Computed values

LaZn₂ [Imma], (010) in-plane biaxial strain of -1.5%
functional: PET-MAD-S 1.6 (machine-learned potential)
energy relative to the unstrained structure: 2.369 meV atom⁻¹
average in-plane stress (σxx + σyy)/2 (tensile > 0): -1.153 GPa

BiO₆Sr₃ [R3̄], +1% strain applied along the [0001] axis
functional: LDA
remark: doubtful: the average over energy may be far from the value at the Fermi level itself, and can even change the other way
electronic density of states near the Fermi level (within about 0.2 eV): 1.112 states/eV per atom